1. (Sc, P):Hf0.5Zr0.5O2, antipolar orthorhombic Pbca, Sc/(all cations) = 9.38%, P/(all cations) = 9.38%, 0 GPa, Hf13Zr13Sc3P3O64 quasirandom supercell, single configuration: HSE06 on r2SCAN+rVV10 geometries (remark: not checked against measurements) highest occupied state relative to that of the ferroelectric Pca2_1 phase (anion alignment) 0.09 eV, conduction-band-minimum shift from the polar Pca21 phase's value, anion-aligned -0.18 eV
2. amorphous Ga2O3, O atom (bonded to 3 Ga at 1.80 to 1.99 Å), defect-free, quenched sample 5: HSE06 on r2SCAN geometries (remark: such values missed their lab check; a learned potential made the glass) ¹⁷O quadrupole coupling constant (C_Q) 3.47 MHz
3. amorphous Si3N4 with NH2 and NH surface densities of 4.3 and 4.3 nm⁻², etch step (*N)2Si(OH)2 + H2O(g) + H2O(g) → (*N)Si(OH)3 + *NH + H2O(g) (H2O breaking the Si-N back bond, with a second H2O as the proton's relay; once the site has reacted with 1 H2O), cleavage of the 1.75 Å bond of the Si initially coordinated by O at 1.63 and 1.66 Å and N at 1.75 and 1.79 Å, cell area 1.16 nm²: r2SCAN+rVV10 (remark: not checked against measurements; its edge-sharing tetrahedra may be unusually reactive; one patch of a glass that a learned potential made; one site of one small amorphous model; the surface is metastable, as it has a lower form) ΔE_rxn with reactants and products at infinite separation 0.40 eV, ΔE (separated reactants → adsorbed products) 0.03 eV
4. W at the Ir(111)/N-terminated wurtzite AlN(000-1) coincidence interface, one solute per 0.77 nm² of interface, lattice-matched at 4:3 surface cells with a 30° twist, mismatch strain of 1% and 1% taken up by AlN: DFT-PBEsol (remark: the same calculation in r2SCAN missed its lab check; an idealized interface, with no sites tried inside the AlN; the fracture surfaces are metastable) Rice-Wang strengthening energy per solute atom (positive = strengthening, negative = embrittling), solute remaining on the Ir surface -0.13 eV
5. monoclinic ZrO2 (P21/c), Tc on Zr's site, net spin 1 μB at charge +2 and 2 μB at charge +1: DD-r2SCAN (remark: the host also self-traps holes; such barriers missed their lab check, and real ones can be far lower) classical activation energy for hole capture at charge +1, from the CC diagram 0.06 eV, hole capture barrier from Marcus theory (initial charge state +1) 0.04 eV
6. monoclinic HfO2 (P2_1/c, no. 14), indium-fluorine pair (In_Hf–F_O), charge +1, spin 1/2, on the O site with 3 Hf at a mean 2.08 Å, about C1 symmetry, nucleus: O with 3 Hf at 2.04 to 2.16 Å, 2.69 Å from the atom with the most spin: DFT-HSE06 smallest-magnitude principal value of the ¹⁷O hyperfine tensor 0.60 MHz, oxygen-17 hyperfine interaction tensor eigenvalue with the middle absolute value 1.07 MHz, ¹⁷O principal hyperfine coupling constant (largest in magnitude) -39.5 MHz, core spin-polarisation contribution to A_iso(¹⁷O) 11.4 MHz
7. polar orthorhombic ZrO2 (space group Pca2_1) with 6.25% of the cations replaced by La and 3.12% of the anions replaced by Cl, stress-free, one Zr30La2O62Cl2 SQS, homogeneous ferroelectric reversal along the tetragonal-mediated path: r2SCAN+rVV10 (remark: this method missed its lab check; real films switch at far lower fields) forward-switching intrinsic Ec, from the steepest gradient of the energy–polarization path 12.6 MV/cm, intrinsic coercive field from the maximum slope of the switching path, backward 11.9 MV/cm
8. single ZrSe2 sheet on a polar monolayer Ga2Se3 substrate of the α-In2Se3 structure type, 1x1 on 1x1, misfit strain in the polar layer, its P away from ZrSe2, 6-coordinate side at the interface: HSE06-D3(BJ) on r2SCAN+rVV10 geometries (remark: not checked against measurements) V(top vacuum) − V(bottom vacuum) -1.307 V
9. h-BN (P6_3/mmc, no. 194), oxygen-boron pair (O_N–B_N), using measured cell parameters, net charge -1: DFT-r2SCAN (remark: such values missed their lab check) initial-state N 1s core-level binding energy shift relative to the pristine crystal for an atom 3.8 Å from the defect center (higher value of 2 inequivalent site types at that distance) -0.04 eV, initial-state ΔBE(N 1s) vs. defect-free crystal (single atom at r = 3.9 Å from defect center) -1.65 eV
10. Al3 Ni2 (P-3m1, no. 164), isolated [2-1-10] nanowire with a diameter of 1.15 nm, made, 31 atoms per unit cell, composition Al19Ni12: DFT-r2SCAN (remark: this method missed its lab check on elements' work functions) work function Φ 4.24 eV
11. S1 Zn1 (F-43m, no. 216), under uniaxial tension along [100], all other stress components relaxed: DFT-r2SCAN (remark: past the first instability in r2SCAN) strain perpendicular to both the pulling direction and [010] at 32.5% axial extension -7.4 %, strain perpendicular to both the pulling direction and [010] at 35% axial extension -7.6 %, strain perpendicular to both the pulling direction and [010] at 37.5% axial extension -7.8 %, strain perpendicular to both the pulling direction and [010] at 40% axial extension -7.9 %, strain perpendicular to both the pulling direction and [010] at 42.5% axial extension -8.0 %, strain perpendicular to both the pulling direction and [010] at 45% axial extension -8.1 %
12. α-cristobalite SiO2(101) with 4.9 single silanols per nm², Sn atom (bonded to 2 Cl, and to O of the surface) of intact adsorbed SnCl2, coverage 0.61 per nm²: HSE06 ΔSCF on r2SCAN+rVV10 geometries (remark: not checked against measurements) ΔBE(Sn 3d5/2) vs. gas-phase SnCl2 (reference Sn bonded to 2 Cl) -1.04 eV
13. CuAu-I ordered InGaAs2 (P-4m2), Cu on Ga's site, net spin 1 μB at charge -1 and 0 μB at charge -2: DFT-r2SCAN (remark: one charge would lose its carrier to a band; such barriers missed their lab check, and real ones can be far lower) Marcus-theory energy barrier to electron capture, initial charge -1 0.08 eV, hole capture barrier from Marcus theory (initial charge state -2) 0.34 eV
14. clean TiN(100) surface, C atom (in CO; bonded to O, and to Ti of the surface) of the adsorbed product of the step CoCp(CO)2 → Co(C5H5)(CO)* + CO*, surface concentration Γ = 0.86 nm⁻²: r2SCAN on r2SCAN+rVV10 geometries (remark: the product may have lower forms) ground-state q_Bader(C) 0.92 e, Bader charge of C with the core hole (hole charge included) 0.23 e, Bader electrons gained by the adsorbate upon core-hole creation (overestimates the charge transfer) 1.12
15. decomposition of adsorbed MoOCl4 to adsorbed MoCl4 and adsorbed O on silicon-terminated tetragonal MoSi2(112) with 16.9 extra silicon atoms preadsorbed per square nanometer, A = 1.24 nm²: optB88-vdW//rev-vdW-DF2 (remark: this method puts whole depositions too far uphill; the surface itself rearranges; the layer rearranges into a lower form than its reference; the layer has a lower arrangement that the search missed) reaction energy E_rxn, non-interacting separate adsorbates -1.49 eV
16. theta-Al2O3, hydrogen-nitrogen pair (H_i–N_O), charge +1, spin 1/2, on the O site with 3 Al at a mean 1.79 Å, about C1 symmetry, nucleus: Al with 5 O at 1.87 to 2.03 Å and 1 N at 1.91 Å, 1.91 Å from the atom with the most spin: DFT-HSE06 (remark: this charge is never the stable one) ²⁷Al CQ -6.69 MHz, ηQ 0.71, Voronoi spin population of the atom -0.002 electrons, l = 0 projected spin population in the atom's PAW sphere -0.003 electrons, atomic p spin population ρp (PAW sphere) -0.004 electrons, integrated d spin density inside the atomic PAW sphere 0.001 electrons
17. wurtzite GaN (P63mc), B on Ga's site next to Mn on Ga's site, charge 0, spin 2, about C1 symmetry, nucleus: Mn with 4 N at 1.98 to 2.00 Å, part of the defect and with the most spin: DFT-HSE06 Voronoi spin population of the atom 3.855 electrons, l = 0 projected spin population in the atom's PAW sphere 0.027 electrons, atomic p spin population ρp (PAW sphere) 0.056 electrons, integrated d spin density inside the atomic PAW sphere 3.677 electrons
18. reaction Rh(C2H4)2(acac)* → Rh(CH3C(O)CHC(CH2)O)(C2H4)2* + H* on Rh(111) precovered with 5.7 NH per nm², 1.57 nm² cell, acac: acetylacetonate: RPBE//rev-vdW-DF2 (remark: the barrier may be far too high, as the path may not begin at the reactant's lowest pose; it binds differently on the clean surface) TS energy shift, covered minus clean surface, gas-referenced 2.33 eV
19. reaction Sc(acac)3(g) + SiCl4(g) → ScSi(s) + 9/2 C2H2(g) + 6 CO(g) + 4 H2(g) + 4 HCl(g), acac: acetylacetonate: rev-vdW-DF2 (remark: this method missed its lab check, putting depositions too far uphill) reaction energy from total electronic energies 27.92 eV, Gibbs reaction energy at 200 °C, all gases at 1 bar each 14.12 eV, Gibbs reaction energy at 300 °C, all gases at 1 bar each 11.68 eV, Gibbs reaction energy at 400 °C, all gases at 1 bar each 9.24 eV
20. 4H-SiC (P6_3mc, no. 186), chlorine-boron pair (Cl_C–B_Si), 4H polytype, charge -1, spin 1/2, on the hexagonal site of C and the quasi-cubic site of Si, about C1 symmetry, nucleus: Si with 3 C at 1.83 to 1.84 Å and 1 Cl at 2.44 Å, with the most spin: DFT-HSE06 Voronoi spin population of the atom 0.306 electrons, l = 0 projected spin population in the atom's PAW sphere 0.014 electrons, atomic p spin population ρp (PAW sphere) 0.120 electrons, integrated d spin density inside the atomic PAW sphere 0.018 electrons
21. conversion of Mo(NH)F* and H* to Mo(NH)* and HF* on the mixed Mo–N termination of β-Mo2N(001): harmonic transition-state theory on r2SCAN+rVV10//rev-vdW-DF2 (remark: the same calculation in rev-vdW-DF2 missed its lab check on barriers; the program warned about an electronic state) log10 of the backward rate constant in site⁻¹ s⁻¹ at 300 °C and unit coverages 11.2
22. the second transition state in the aqueous cleavage of the Zr-O bond of Zr(OH)2F-OZr(OH)3 (a cluster model of ZrO2) by H2O2 (keeping its O-O bond), 3 further explicit waters, etchant at 1 mol/L, a path on which the metal first binds the new group; at this point: H transfer: ωB97M-V/SMD//B3LYP-D4 Zr(central)–O(leaving) Wiberg index 0.76
23. amorphous In-Zn oxide (In:Zn = 5:1), H atom (neighbours In at 1.83 Å (which has 5 O), In at 2.27 Å (5 O), In at 2.40 Å (5 O); nearest O at 2.70 and 2.81 Å) at interstitial H (charge -1; as H on metal; nearest metals In at 1.8 Å, In at 2.3 Å, In at 2.4 Å, In at 3.6 Å and In at 3.7 Å): LAK on r2SCAN geometries (remark: such values missed their lab check, which had only other elements; a learned potential made the glass; usually not the lowest form at this charge; includes a lasting rearrangement of the glass) C_Q(²H) 0.048 MHz, asymmetry parameter η of the electric field gradient tensor 0.45
24. amorphous GaZnO_x (Ga/Zn = 5/1), Ga atom (bonded to 4 O; 3.07 Å from the defect) at interstitial H (charge +1; as a hydroxyl; nearest metals Ga at 2.3 Å, Ga at 2.4 Å, Ga at 2.7 Å, Ga at 2.9 Å and Ga at 3.1 Å): DFT-r2SCAN (remark: not checked against measurements; a learned potential made the glass; without the cell's charged background, about 0.2 eV higher per unit of positive charge; with the core hole its sign may differ) Ga 1s binding energy shift in the initial-state approximation, relative to the Ga mean in the pristine film -0.03 eV, change in the atom's initial-state Ga 1s binding energy on introducing the defect -0.04 eV
25. amorphous oxide with a metal composition of In:Ga:Zn = 1:1:2, Zn atom (bonded to 3 O and 1 H; to 4 O without the defect; 1.72 Å from the defect) at an O vacancy holding one H (charge +1; as H on metal; the missing O was bonded to 1 Ga and 3 Zn; nearest metals Zn at 1.8 Å, Zn at 1.8 Å, Zn at 2.2 Å, Ga at 2.7 Å and Zn at 3.3 Å): DFT-r2SCAN (remark: such values missed their lab check; a learned potential made the glass) zinc-67 quadrupolar coupling C_Q 24.9 MHz, asymmetry parameter η of the electric field gradient tensor 0.11
26. diamond cubic Si (Fd-3m, no. 227), platinum-arsenic pair (Pt_Si–As_Si), total magnetic moment 0 μB for q = +1 and 1 μB for q = 0: HISS mass-weighted displacement ΔQ between charge states +1 and 0 1.64 amu^½ Å, maximum displacement of any atom between the q = +1 and q = 0 geometries 0.11 Å
27. gas-phase reaction of RuH2(PF3)3 with Si2H6 giving the oxidative-addition product RuH2(SiH3)2(PF3)3: ωB97M-V//ωB97X-D3(BJ) Eckart tunneling correction factor for the highest transition state at 100 °C 1, Eckart tunneling correction factor for the highest transition state at 200 °C 1, Eckart tunneling correction factor for the highest transition state at 300 °C 1, Eckart tunneling correction factor for the highest transition state at 400 °C 1
28. substitutional chlorine impurity (Cl_O) in an amorphous oxide of In and Zn in the atomic ratio 1:5, O site originally coordinated by four Zn atoms at 1.96, 1.99, 2.01 and 2.09 Å: DFT-r2SCAN (remark: a learned potential made the glass; not checked against measurements; one site in one model; one of its charges may have a lower form; the ion has left its site, so it's more like an interstitial near a neutral vacancy; in a larger cell the conduction band may take its electrons; includes a lasting rearrangement of the glass) (+/−) thermodynamic transition level below the conduction band edge -1.43 eV
29. a single Cu adatom on Au(100): transition-state theory on r2SCAN+rVV10 (remark: this method missed its lab check on barriers; the prefactor is assumed, and may be tenfold off) rate constant kex(25 °C) per path for exchange with a surface atom 1.8e+07 s⁻¹, rate constant kex(100 °C) per path for exchange with a surface atom 2.2e+08 s⁻¹, rate constant kex(250 °C) per path for exchange with a surface atom 3.7e+09 s⁻¹, rate constant kex(400 °C) per path for exchange with a surface atom 1.8e+10 s⁻¹
30. reaction Ir(EtCp)(cod)* → Ir(cod)* + (EtCp)* on Ir(211) precovered with 1.1 (EtCp) per nm², 1.82 nm² cell, cod: 1,5-cyclooctadiene: harmonic transition-state theory on optB88-vdW//rev-vdW-DF2 (remark: the same calculation in rev-vdW-DF2 missed its lab check on clean surfaces' barriers; the layer rearranges into a higher form than its reference, and a lower one may exist; an adsorbate's ring lies on the surface, and has nearly left its metal; the barrier may be far too high, as the path may not begin at the reactant's lowest pose; the search may have missed a lower arrangement of the layer; the path may rise further; only an estimate, as no saddle converged; may be too fast, as any rise to the separated fragments isn't counted) log10 of the forward rate coefficient in s⁻¹ at 200 °C -15.5, log10 of the forward rate coefficient in s⁻¹ at 300 °C -10.1, log10 of the forward rate coefficient in s⁻¹ at 400 °C -6.3
31. Al1 Ru1 (Pm-3m, no. 221), vacancy-mediated migration of hafnium, Hf substituting for Ru together with an Ru vacancy as the initial state, whose lowest-energy solute-vacancy complex places Hf on an Al site: RPBE on r2SCAN geometries (remark: not checked against measurements; the host rearranges differently round the pair and the lone vacancy) solute–vacancy binding energy (positive = attractive) 0.43 eV
32. gas-phase dissociation PMe2(OiPr) → PMe(OiPr) + CH3: ωB97M-V//ωB97X-D3(BJ) (remark: not checked against measurements) bond cleavage energy at 0 K 3.05 eV